Simulation summary

BiCd$_{2}$AcO$_{6}$ in R3, no. 146, gold-on-cadmium substitution (site 2 of 2), 1 out of 6 by PET-OMat-S+D3(BJ) (machine-learned potential) -> ΔE$_{sub}$ 2.87 eV
ZnCaGe in P6$_{3}$/mmc, no. 194 by r2SCAN -> ΔH$_{f}$ -0.62 eV/atom